DFT results

Task: estimate the DD-RSH-CAM result for interstitial K in Al7BN8 (Cm) (an ordered alloy).
Answer: closest potassium–nitrogen distance, charge state +1 2.29 Å